Computed values

PET-OMAD-S (machine-learned potential) gives a (110) slab of WIr2Ga [P4/mmm, no. 123] (4.0 Å slab) a surface energy σ of 2.63 J m⁻². DFT-HSE06 predicts that ordered Cd0.2Hg0.8Se0.2S0.6Te0.2 [C222, no. 21] (remark: doubtful: it includes the strain energy of another functional's geometry) has an energy of mixing ΔE_mix (reference states: CdHg4Se4Te and CdHg4S4Te, both in space group I-4m2) of 6.924 meV per atom. r2SCAN+D3(BJ)-ATM+SOC predicts that a (101) slab of Zr2N2O [I4/mmm, no. 139] (11.3 Å slab) (remark: doubtful: it includes the strain energy of another functional's geometry) has a surface energy σ of 1.16 J m⁻². HSEsol gives MoSn5 [I4/mcm, no. 140] a computed electronic band gap of 0.00 eV. rev-vdW-DF2 gives a two-dimensional crystal of beta-H2CoO2 (1 monolayer) a computed electronic band gap of 0.00 eV. PET-MAD-S 1.6+D3(BJ) (machine-learned potential) gives Sb6S4Se2Te3 [Cm, no. 8] an E_form of -0.26 eV per atom. rVV10 gives a two-dimensional crystal of FGT [P6_3/mmc, no. 194] (1 monolayer) a WF of 4.34 eV. OFR2 gives Hg substituting for Ga (site 2 of 2) in β-Ga2Se3 [Cc] (1 in 20) (remark: doubtful: it includes the strain energy of another functional's geometry) a substitution energy of 1.64 eV. DFT-HSE06 predicts that a (010) slab of LuWO4 [P2/c, no. 13] (16.4 Å slab) has a computed electronic band gap of 0.00 eV. MEAM (force field) gives Ti5V7 [P-3m1, no. 164] a bulk elastic modulus of 146 GPa. HSE12 gives substitutional aluminum on the platinum site (Al_Pt) in filled skutterudite BaPt4Ge12 (on 1 of 8 sublattice sites) a density of states within about 0.4 eV of the Fermi energy of 0.373 states/eV per atom. DFT (LDA) predicts that a neutral Ag vacancy (site 2 of 2) in PdAg2 [Pnma] (36-atom cell) has a density of states within about 0.4 eV of the Fermi energy of 0.385 states/eV per atom. DFT-r2SCAN predicts that Ru2Co2Cu4Al7Cd [I4mm] (far pair) has a density of states within about 0.4 eV of the Fermi energy of 0.297 states/eV per atom. PET-OMat-S (machine-learned potential) gives neutral interstitial chlorine (Cl_i) in sodium manganese trichloride [R-3, no. 148] (30-atom cell, chemical potentials of the pure elements) an energy of formation of 0.18 eV. optB88-vdW predicts that neutral interstitial carbon (C_i) in CaRu2P2 [I4/mmm, no. 139] (25-atom cell, chemical potentials of the pure elements) (remark: doubtful: it includes the strain energy of another functional's geometry) has an energy of formation of 1.97 eV. DFT-r2SCAN predicts that Ru2CoNiGe4 [Cm] has an E_form of -0.16 eV per atom.